## Zr substituting for Ni at the Σ5 (210)[001] symmetric tilt grain boundary in CsCl-type NiAl, most stable site, one solute atom per 0.73 nm²
r2SCAN results
remark: a lower, rearranged form isn't counted
nearest Ni neighbour distance from the Zr solute: 2.47 Å
nearest Al neighbour distance from the Zr solute: 2.67 Å
zirconium solute atomic volume from Voronoi analysis: 14.5 Å^3